Relaxed structures from a DFT study of Ge on Al's site at the perfect basal screw dislocation in AlN (P63mc)

They can include metastable forms and reference structures, such as a clean host or a free molecule. Learned potentials proposed many of the starting structures, and made any amorphous part.

The defect in the perfect supercell (Al287GeN288, charge -1), relaxed in r2SCAN:
576
Lattice="16.144 -14.9349 0 16.144 14.9349 0 0 0 12.4276" pbc="T T T"
Al 14.374 -12.447 0
N 17.938 -12.161 0
N 14.348 -10.543 0
N 19.873 -10.424 0
Al 17.938 -10.179 0
Al 12.554 -9.967 0
N 12.541 -8.066 0
N 17.939 -8.119 0
N 23.325 -8.065 0
Al 8.964 -7.488 0
Al 14.333 -7.459 0
Al 19.718 -7.525 0
N 8.963 -5.588 0
N 14.337 -5.563 0
N 19.734 -5.596 0
N 25.123 -5.583 0
Al 7.168 -5.002 0
Al 12.547 -4.988 0
Al 17.938 -5.017 0
Al 23.33 -4.989 0
N 7.166 -3.102 0
N 12.547 -3.09 0
N 17.939 -3.105 0
N 23.329 -3.09 0
N 28.704 -3.102 0
Al 3.592 -2.579 0
Al 8.957 -2.507 0
Al 14.347 -2.516 0
Al 19.732 -2.517 0
Al 25.122 -2.506 0
N 3.656 -0.723 0
N 8.961 -0.607 0
N 14.345 -0.613 0
N 19.732 -0.614 0
N 25.12 -0.606 0
N 30.506 -0.614 0
Al 7.164 -0.016 0
Al 12.551 -0.024 0
Al 17.938 -0.029 0
Al 23.325 -0.024 0
Al 28.717 -0.015 0
Ge 1.794 0.06 -0.001
N 7.17 1.886 0
N 12.553 1.876 0
N 17.938 1.871 0
N 23.324 1.876 0
N 28.715 1.887 0
Al 8.962 2.474 0
Al 14.347 2.46 0
Al 19.733 2.458 0
Al 25.118 2.468 0
Al 3.604 2.608 0
N 8.972 4.373 0
N 14.349 4.36 0
N 19.732 4.357 0
N 25.112 4.367 0
Al 17.937 4.943 0
Al 7.174 4.966 0
Al 12.555 4.951 0
Al 23.319 4.951 0
N 12.555 6.849 0
N 17.937 6.841 0
N 23.317 6.849 0
Al 14.349 7.429 0
Al 19.733 7.427 0
Al 8.974 7.451 0
N 14.348 9.322 0
N 19.736 9.322 0
Al 12.562 9.933 0
Al 17.937 9.896 0
N 17.937 11.78 0
Al 14.359 12.416 0
Al 17.047 -7.524 1.54
Al 20.631 -5.004 1.548
Al 4.475 -0.018 1.542
N 4.473 1.888 1.537
N 15.268 -13.046 1.553
Al 17.033 -12.325 1.568
N 11.655 -10.56 1.554
Al 15.214 -9.918 1.573
Al 20.663 -9.919 1.571
N 9.858 -8.075 1.554
N 15.215 -8.027 1.555
N 20.648 -8.027 1.577
Al 11.652 -7.481 1.555
Al 22.434 -7.467 1.557
N 6.28 -5.602 1.554
N 11.651 -5.58 1.554
N 17.038 -5.596 1.553
N 22.436 -5.57 1.554
Al 9.858 -4.995 1.554
Al 15.249 -5.004 1.554
Al 26.018 -4.995 1.554
N 4.486 -3.137 1.567
N 9.857 -3.096 1.553
N 15.245 -3.098 1.555
N 20.634 -3.098 1.552
N 26.018 -3.096 1.554
Al 6.266 -2.51 1.553
Al 11.65 -2.505 1.553
Al 17.04 -2.517 1.551
Al 22.426 -2.511 1.553
Al 27.813 -2.507 1.553
N 0.864 -0.722 1.613
N 6.276 -0.609 1.557
N 11.652 -0.606 1.554
N 17.039 -0.614 1.553
N 22.427 -0.61 1.554
N 27.812 -0.607 1.552
Al 9.857 -0.018 1.553
Al 15.245 -0.028 1.553
Al 20.631 -0.028 1.553
Al 26.02 -0.018 1.552
Al 31.407 -0.017 1.554
N 9.861 1.882 1.553
N 15.245 1.873 1.553
N 20.631 1.873 1.553
N 26.016 1.882 1.553
Al 6.269 2.48 1.553
Al 11.655 2.466 1.553
Al 17.04 2.458 1.553
Al 22.425 2.462 1.553
Al 27.813 2.475 1.552
N 6.303 4.381 1.568
N 11.66 4.365 1.554
N 17.04 4.357 1.554
N 22.423 4.361 1.554
Al 15.246 4.945 1.554
Al 20.629 4.945 1.554
Al 9.867 4.959 1.554
Al 26.008 4.96 1.553
N 15.246 6.842 1.555
N 20.629 6.842 1.554
N 9.87 6.86 1.554
Al 11.663 7.445 1.554
Al 17.04 7.427 1.556
Al 22.422 7.436 1.554
N 11.665 9.344 1.554
N 17.039 9.321 1.558
Al 15.242 9.91 1.553
Al 20.629 9.91 1.56
N 15.235 11.798 1.552
Al 17.039 12.356 1.56
N 16.97 -10.423 1.672
N 17.928 -13.046 3.09
Al 14.357 -12.453 3.102
N 14.324 -10.553 3.119
N 19.733 -10.542 3.106
Al 12.544 -9.968 3.113
Al 17.937 -9.917 3.14
N 12.544 -8.066 3.111
N 23.331 -8.065 3.111
N 17.952 -8.026 3.13
Al 8.964 -7.487 3.108
Al 14.34 -7.466 3.113
Al 19.74 -7.457 3.117
N 8.963 -5.587 3.108
N 14.34 -5.569 3.114
N 19.738 -5.562 3.113
N 25.122 -5.582 3.108
Al 7.169 -5 3.107
Al 12.548 -4.991 3.108
Al 17.934 -5.003 3.102
Al 23.327 -4.99 3.108
N 7.169 -3.1 3.107
N 12.548 -3.091 3.107
N 17.937 -3.097 3.106
N 23.327 -3.091 3.108
N 28.706 -3.1 3.108
Al 3.583 -2.518 3.104
Al 8.96 -2.506 3.107
Al 14.346 -2.511 3.105
Al 19.733 -2.516 3.105
Al 25.122 -2.506 3.107
N 3.583 -0.614 3.101
N 8.963 -0.607 3.108
N 14.345 -0.61 3.106
N 19.733 -0.613 3.106
N 25.12 -0.607 3.106
N 30.495 -0.608 3.107
Al 1.787 -0.018 3.096
Al 7.167 -0.016 3.106
Al 12.551 -0.022 3.107
Al 17.938 -0.029 3.106
Al 23.325 -0.022 3.106
Al 28.708 -0.016 3.106
N 7.17 1.884 3.107
N 12.553 1.877 3.107
N 17.938 1.872 3.107
N 23.324 1.877 3.106
N 28.704 1.884 3.106
Al 3.576 2.488 3.09
Al 8.963 2.472 3.107
Al 14.347 2.461 3.107
Al 19.733 2.459 3.107
Al 25.118 2.469 3.106
N 8.978 4.372 3.111
N 14.349 4.36 3.108
N 19.732 4.358 3.107
N 25.111 4.368 3.107
Al 17.937 4.944 3.108
Al 7.187 4.968 3.114
Al 12.556 4.952 3.107
Al 23.318 4.952 3.108
N 17.937 6.84 3.109
N 12.557 6.851 3.107
N 23.316 6.851 3.109
Al 14.351 7.436 3.109
Al 19.732 7.428 3.11
Al 8.977 7.453 3.109
N 14.351 9.332 3.112
N 19.733 9.32 3.112
Al 12.562 9.936 3.108
Al 17.941 9.91 3.113
N 17.946 11.797 3.118
Al 14.36 12.425 3.102
N 15.249 -13.047 4.66
Al 17.045 -12.452 4.656
N 11.65 -10.562 4.665
N 17.042 -10.552 4.679
Al 15.248 -9.966 4.658
Al 20.63 -9.964 4.66
N 9.858 -8.075 4.662
N 15.244 -8.062 4.66
N 20.637 -8.062 4.666
Al 11.652 -7.481 4.662
Al 17.038 -7.463 4.665
Al 22.428 -7.479 4.662
N 6.275 -5.593 4.661
N 11.651 -5.581 4.662
N 17.035 -5.566 4.665
N 22.429 -5.577 4.661
Al 9.858 -4.995 4.661
Al 15.241 -4.988 4.663
Al 20.634 -4.987 4.662
Al 26.018 -4.995 4.661
N 4.481 -3.104 4.662
N 9.858 -3.095 4.66
N 15.242 -3.089 4.662
N 20.635 -3.088 4.662
N 26.018 -3.095 4.661
Al 6.27 -2.507 4.66
Al 11.652 -2.506 4.66
Al 17.04 -2.511 4.659
Al 22.429 -2.506 4.661
Al 27.813 -2.506 4.66
N 0.901 -0.609 4.662
N 6.271 -0.607 4.66
N 11.653 -0.607 4.661
N 17.039 -0.61 4.66
N 22.427 -0.607 4.66
N 27.809 -0.607 4.661
Al 4.475 -0.014 4.654
Al 9.858 -0.018 4.661
Al 15.244 -0.025 4.659
Al 20.631 -0.025 4.659
Al 26.017 -0.018 4.66
Al 31.398 -0.014 4.658
N 4.476 1.889 4.653
N 9.861 1.881 4.661
N 15.245 1.874 4.66
N 20.631 1.874 4.66
N 26.013 1.881 4.66
Al 6.27 2.476 4.658
Al 11.655 2.467 4.661
Al 17.04 2.458 4.66
Al 22.425 2.463 4.66
Al 27.808 2.474 4.66
N 6.282 4.378 4.662
N 11.662 4.366 4.662
N 17.04 4.357 4.661
N 22.422 4.362 4.66
Al 15.247 4.947 4.661
Al 20.628 4.947 4.662
Al 9.87 4.96 4.662
Al 26.005 4.96 4.662
N 15.248 6.845 4.662
N 20.628 6.844 4.663
N 9.873 6.86 4.662
Al 11.665 7.447 4.661
Al 17.041 7.433 4.663
Al 22.419 7.442 4.661
N 11.665 9.347 4.661
N 17.04 9.329 4.665
Al 15.251 9.931 4.66
Al 20.624 9.931 4.661
N 15.251 11.831 4.659
Al 17.046 12.425 4.655
N 17.938 -13.05 6.214
Al 14.356 -12.455 6.214
N 14.347 -10.555 6.214
N 19.735 -10.554 6.214
Al 12.555 -9.971 6.214
Al 17.939 -9.961 6.214
N 12.55 -8.069 6.214
N 17.939 -8.057 6.214
N 23.328 -8.069 6.214
Al 8.962 -7.486 6.214
Al 14.346 -7.481 6.214
Al 19.734 -7.475 6.214
N 8.962 -5.586 6.214
N 14.342 -5.578 6.214
N 19.734 -5.573 6.214
N 25.12 -5.583 6.214
Al 7.168 -4.998 6.214
Al 12.55 -4.993 6.214
Al 17.939 -4.986 6.214
Al 23.326 -4.993 6.214
N 7.169 -3.098 6.214
N 12.55 -3.093 6.214
N 17.94 -3.087 6.214
N 23.327 -3.093 6.214
N 28.708 -3.098 6.214
Al 3.584 -2.508 6.214
Al 8.96 -2.506 6.214
Al 14.344 -2.505 6.214
Al 19.735 -2.505 6.214
Al 25.121 -2.506 6.214
N 3.588 -0.608 6.214
N 8.961 -0.606 6.214
N 14.345 -0.606 6.214
N 19.733 -0.607 6.214
N 25.119 -0.607 6.214
N 30.5 -0.607 6.214
Al 1.794 -0.014 6.214
Al 7.165 -0.016 6.214
Al 12.551 -0.02 6.214
Al 17.937 -0.026 6.214
Al 23.325 -0.02 6.214
Al 28.709 -0.015 6.214
N 7.168 1.885 6.214
N 12.553 1.878 6.214
N 17.938 1.873 6.214
N 23.323 1.878 6.214
N 28.704 1.885 6.214
Al 3.584 2.479 6.214
Al 8.962 2.472 6.214
Al 14.348 2.461 6.214
Al 19.733 2.458 6.214
Al 25.116 2.469 6.214
N 8.971 4.372 6.214
N 14.351 4.36 6.214
N 19.731 4.357 6.214
N 25.108 4.368 6.214
Al 17.938 4.945 6.214
Al 7.177 4.965 6.214
Al 12.559 4.954 6.214
Al 23.316 4.954 6.214
N 17.939 6.842 6.214
N 12.56 6.854 6.214
N 23.315 6.854 6.214
Al 14.354 7.442 6.214
Al 19.73 7.438 6.214
Al 8.975 7.452 6.214
N 14.354 9.341 6.214
N 19.73 9.337 6.214
Al 12.563 9.937 6.214
Al 17.936 9.931 6.214
N 17.936 11.83 6.214
Al 14.359 12.428 6.214
N 17.042 -10.552 7.749
N 15.249 -13.047 7.768
Al 17.045 -12.452 7.772
N 11.65 -10.562 7.763
Al 15.248 -9.966 7.769
Al 20.63 -9.964 7.768
N 9.858 -8.075 7.766
N 15.244 -8.062 7.767
N 20.637 -8.062 7.761
Al 11.652 -7.481 7.765
Al 17.038 -7.463 7.762
Al 22.428 -7.479 7.766
N 6.275 -5.593 7.767
N 11.651 -5.581 7.766
N 17.035 -5.566 7.762
N 22.429 -5.577 7.766
Al 9.858 -4.995 7.767
Al 15.241 -4.988 7.764
Al 20.634 -4.987 7.765
Al 26.018 -4.995 7.767
N 4.481 -3.104 7.766
N 9.858 -3.095 7.767
N 15.242 -3.089 7.766
N 20.635 -3.088 7.765
N 26.018 -3.095 7.767
Al 6.27 -2.507 7.768
Al 11.652 -2.506 7.767
Al 17.04 -2.511 7.769
Al 22.429 -2.506 7.767
Al 27.813 -2.506 7.767
N 0.901 -0.609 7.765
N 6.271 -0.607 7.768
N 11.653 -0.607 7.767
N 17.039 -0.61 7.768
N 22.427 -0.607 7.767
N 27.809 -0.607 7.767
Al 4.475 -0.014 7.773
Al 9.858 -0.018 7.767
Al 15.244 -0.025 7.768
Al 20.631 -0.025 7.769
Al 26.017 -0.018 7.767
Al 31.398 -0.014 7.77
N 4.476 1.889 7.775
N 9.861 1.881 7.766
N 15.245 1.874 7.767
N 20.631 1.874 7.768
N 26.013 1.881 7.767
Al 6.27 2.476 7.77
Al 11.655 2.467 7.767
Al 17.04 2.458 7.767
Al 22.425 2.463 7.768
Al 27.808 2.474 7.768
N 6.282 4.378 7.766
N 11.662 4.366 7.766
N 17.04 4.357 7.767
N 22.422 4.362 7.767
Al 15.247 4.947 7.767
Al 20.628 4.947 7.766
Al 9.87 4.96 7.765
Al 26.005 4.96 7.765
N 15.248 6.845 7.766
N 20.628 6.844 7.764
N 9.873 6.86 7.766
Al 11.665 7.447 7.766
Al 17.041 7.433 7.765
Al 22.419 7.442 7.767
N 11.665 9.347 7.766
N 17.04 9.329 7.763
Al 15.251 9.931 7.768
Al 20.624 9.931 7.767
N 15.251 11.831 7.769
Al 17.046 12.425 7.772
N 17.928 -13.046 9.338
Al 14.357 -12.454 9.325
N 14.324 -10.553 9.309
N 19.733 -10.542 9.322
Al 12.544 -9.968 9.315
Al 17.937 -9.917 9.287
N 12.544 -8.066 9.317
N 23.331 -8.065 9.316
N 17.951 -8.026 9.297
Al 8.964 -7.487 9.32
Al 14.34 -7.466 9.315
Al 19.74 -7.457 9.31
N 8.963 -5.587 9.32
N 14.34 -5.569 9.314
N 19.737 -5.562 9.315
N 25.122 -5.582 9.319
Al 7.169 -5 9.321
Al 12.548 -4.991 9.32
Al 17.934 -5.003 9.326
Al 23.327 -4.99 9.319
N 7.169 -3.1 9.32
N 12.548 -3.091 9.321
N 17.937 -3.097 9.321
N 23.327 -3.091 9.319
N 28.706 -3.1 9.32
Al 3.583 -2.518 9.323
Al 8.96 -2.506 9.321
Al 14.346 -2.511 9.322
Al 19.733 -2.516 9.323
Al 25.122 -2.506 9.321
N 3.583 -0.614 9.326
N 8.963 -0.607 9.32
N 14.345 -0.61 9.321
N 19.733 -0.613 9.321
N 25.12 -0.607 9.321
N 30.495 -0.609 9.321
Al 1.787 -0.018 9.331
Al 7.167 -0.016 9.321
Al 12.551 -0.022 9.321
Al 17.938 -0.029 9.322
Al 23.325 -0.022 9.322
Al 28.708 -0.016 9.321
N 7.17 1.884 9.321
N 12.553 1.877 9.32
N 17.938 1.872 9.321
N 23.324 1.877 9.321
N 28.704 1.884 9.321
Al 3.576 2.488 9.338
Al 8.963 2.472 9.32
Al 14.347 2.461 9.321
Al 19.733 2.459 9.321
Al 25.118 2.469 9.321
N 8.978 4.372 9.316
N 14.349 4.36 9.32
N 19.732 4.358 9.32
N 25.111 4.368 9.32
Al 17.937 4.944 9.32
Al 7.187 4.968 9.314
Al 12.556 4.952 9.32
Al 23.318 4.952 9.32
N 17.937 6.84 9.318
N 12.557 6.851 9.32
N 23.316 6.851 9.319
Al 14.351 7.436 9.318
Al 19.732 7.428 9.318
Al 8.977 7.453 9.319
N 14.351 9.332 9.316
N 19.733 9.32 9.315
Al 12.562 9.936 9.32
Al 17.942 9.91 9.314
N 17.946 11.797 9.309
Al 14.36 12.425 9.325
N 16.97 -10.423 10.756
N 0.864 -0.723 10.814
N 15.268 -13.046 10.874
Al 17.033 -12.326 10.859
N 11.655 -10.56 10.874
Al 15.214 -9.919 10.855
Al 20.663 -9.919 10.857
N 9.858 -8.075 10.873
N 15.215 -8.027 10.873
N 20.648 -8.027 10.85
Al 11.652 -7.481 10.873
Al 17.047 -7.524 10.888
Al 22.434 -7.467 10.871
N 6.28 -5.602 10.873
N 11.651 -5.58 10.873
N 17.038 -5.596 10.874
N 22.436 -5.57 10.874
Al 9.858 -4.995 10.874
Al 15.249 -5.004 10.873
Al 20.631 -5.004 10.88
Al 26.018 -4.995 10.874
N 4.486 -3.137 10.861
N 9.857 -3.096 10.874
N 15.245 -3.098 10.873
N 20.634 -3.098 10.876
N 26.018 -3.096 10.874
Al 6.266 -2.51 10.874
Al 11.65 -2.505 10.874
Al 17.04 -2.517 10.876
Al 22.426 -2.511 10.874
Al 27.813 -2.507 10.874
N 6.276 -0.609 10.871
N 11.652 -0.606 10.874
N 17.039 -0.614 10.875
N 22.427 -0.61 10.874
N 27.812 -0.607 10.876
Al 4.475 -0.018 10.885
Al 9.857 -0.018 10.874
Al 15.245 -0.028 10.875
Al 20.631 -0.028 10.875
Al 26.02 -0.018 10.875
Al 31.407 -0.018 10.873
N 4.473 1.888 10.89
N 9.861 1.882 10.874
N 15.245 1.873 10.874
N 20.631 1.873 10.874
N 26.016 1.882 10.875
Al 6.269 2.48 10.874
Al 11.655 2.466 10.874
Al 17.04 2.458 10.874
Al 22.425 2.462 10.874
Al 27.813 2.474 10.876
N 6.303 4.381 10.859
N 11.66 4.365 10.873
N 17.04 4.357 10.874
N 22.423 4.361 10.874
Al 15.246 4.945 10.873
Al 20.629 4.945 10.874
Al 9.867 4.959 10.874
Al 26.008 4.96 10.874
N 15.246 6.842 10.873
N 20.629 6.842 10.873
N 9.87 6.86 10.873
Al 11.663 7.445 10.874
Al 17.04 7.427 10.872
Al 22.422 7.436 10.874
N 11.665 9.344 10.873
N 17.039 9.321 10.869
Al 15.242 9.91 10.874
Al 20.629 9.91 10.867
N 15.235 11.798 10.876
Al 17.039 12.356 10.868
